1. AlSb (F-43m), recoiling Sb atom, bonded to 4 Al, 144-atom cell at 0 K, kicked about 3° off [-1-1-1], 3° from pointing at a bonded neighbour, on a line that passes 0.1 Å from the Al atom 2.7 Å ahead, one trajectory after a recoil of 10.9 eV: r²SCAN molecular dynamics instantaneous KE of the primary recoil (t = 76.98 fs) 0.40 eV, instantaneous KE of the primary recoil (t = 113.46 fs) 0.09 eV, instantaneous KE of the primary recoil (t = 170.18 fs) 0.04 eV, instantaneous KE of the primary recoil (t = 257.84 fs) 0.15 eV, instantaneous KE of the primary recoil (t = 384.45 fs) 1.23 eV, instantaneous KE of the primary recoil (t = 574.37 fs) 0.01 eV
2. a-Ga2O3, O atom (bonded to 3 Ga at 1.85 to 1.90 Å), pristine structure from quench run 5: r²SCAN with semicore states (remark: such values missed their lab check; a learned potential made the glass) C_Q (e²qQ/h) of ¹⁷O 6.18 MHz
3. H diffusion along the coincidence interface of Ru(0001) with N-terminated wurtzite AlN(000-1), 4:3 surface unit cells, twist angle 30°, in-plane strain in AlN of 0.5% and 0.5%: r²SCAN (remark: this method missed its lab check; an idealized interface) diffusion barrier of interstitial H along [2-1-10] 0.54 eV, diffusion barrier of interstitial H along [01-10] 0.54 eV
4. wet-etch reaction in which aqueous OH⁻ breaks the Si-Si bond of silicon modeled as a SiF3-SiH(SiH3)2 cluster, explicit solvation by 3 further H2O, 1 mol dm⁻³ etchant, by an associative mechanism: PBE0-D3(BJ)/SMD//B3LYP-D4 (remark: this method missed its lab check; in ωB97M-V/SMD it lies below a neighboring minimum, so is no barrier from that side) ΔG(TS3, H transfer) vs. separated reactants at 25 °C -34.1 kJ mol⁻¹, Gibbs free energy change at 25 °C from the separated reactants to transition state 4 (H-transfer step) -26.3 kJ mol⁻¹
5. gaseous BF(OH), name: fluoro(hydroxo)boron: G0W0@ωB97X-D3(BJ)//ωB97X-D3(BJ) (remark: not checked against measurements) binding energy of occupied level 1, counted from the highest, with levels of like energy grouped 9.4 eV, binding energy of occupied level 2, counted from the highest, with levels of like energy grouped 14.1 eV, binding energy of occupied level 3, counted from the highest, with levels of like energy grouped 15.4 eV, binding energy of occupied level 4, counted from the highest, with levels of like energy grouped 15.8 eV, binding energy of occupied level 5, counted from the highest, with levels of like energy grouped 16.2 eV, binding energy of occupied level 6, counted from the highest, with levels of like energy grouped 16.9 eV
6. single Au adatom on a free-standing pristine 1T-ZrS2 monolayer: r²SCAN+rVV10 (remark: not checked against measurements) barrier to cross the sheet from its most stable binding site 2.21 eV
7. transgranular (lattice) diffusion of Ge in fcc Rh: RPBE (remark: the same calculation in r2SCAN missed its lab check) Q (formation + migration) 2.86 eV
8. SiI3CH3 adsorbed on the (131) surface of C54-phase TiSi2 with mixed Si/Ti termination (lattice parameters a < b < c): rev-vdW-DF2 (remark: an adsorbate has partly split; some starts fell apart, so it may be short-lived) zero-point energy change on adsorption (ΔZPE) -0.03 eV, q_Bader(ads) -1.00 e, adsorption-induced work function change at a coverage of one adsorbate per 1.11 nm² -0.11 eV, harmonic ν_max of the adsorbate 3042 cm⁻¹
9. rearranged form of amorphous Al2O3 with F, then modified (O replaced by 2 F: 0.9 per nm²), recoil ejection of AlF from the surface, kick along the outward normal to the group AlF as a whole with ligands that it shared with its neighbours, which has 3 Al-O, 1 Al-F and 1 F-Al bonds to the surface and whose Al lies 3.95 Å below the highest atom, 1.11 nm² cell at 0 K: HSE06 on r²SCAN geometries (remark: not checked against measurements; a learned potential made the glass) frozen-fragment dissociation energy for loss of neutral AlF 14.02 eV
10. gaseous B(SiH3), name: (silyl)boron: G0W0@ωB97X-D3(BJ)//ωB97X-D3(BJ) (remark: a structure keeps a stray imaginary mode) binding energy of occupied level 1, counted from the highest, with levels of like energy grouped 8.6 eV, binding energy of occupied level 2, counted from the highest, with levels of like energy grouped 13.1 eV, binding energy of occupied level 3, counted from the highest, with levels of like energy grouped 14.4 eV, binding energy of occupied level 4, counted from the highest, with levels of like energy grouped 18.7 eV
11. zinc-blende GaAs, gallium antisite on the arsenic site, total magnetic moment 1 μB for q = -1 and 0 μB for q = -2: r²SCAN (remark: such barriers missed their lab check, and real ones can be far lower) classical electron-capture energy barrier from the crossing of the configuration-coordinate curves, initial charge -1 0.04 eV, Marcus barrier for electron capture in charge state -1 0.08 eV, hole capture barrier from Marcus theory (initial charge state -2) 0.24 eV
12. hexagonal La2O3 (P-3m1, #164), substitutional hafnium impurity at the lanthanum site neighboring a lanthanum vacancy, charge +1, spin 1/2, about C1 symmetry, nucleus: La with 7 O at 2.27 to 2.82 Å, 2.63 Å from the atom with the most spin: DD-PBE0 on HSE06 geometries (remark: a lower, rearranged state exists; the isotropic part lacks core polarization) A_iso(¹³⁹La) -10.3 MHz, b(¹³⁹La) (A∥ = a_iso + 2b) 0.82 MHz